Simulation summary

At the r2SCAN meta-GGA level, an O atom (bonded to 3 Ga and 1 Zn; 3.09 Å from the defect) at interstitial H (charge +1; as a hydroxyl; nearest metals Ga at 2.3 Å, Zn at 2.4 Å, Zn at 2.5 Å, Ga at 2.6 Å and Zn at 3.2 Å) in amorphous InGaZnO4 (cooled at 3 K/ps) (remark: such values missed their lab check; a learned potential made the glass) shows an oxygen-17 quadrupolar coupling C_Q of -3.13 MHz and a quadrupole asymmetry parameter η of 0.46.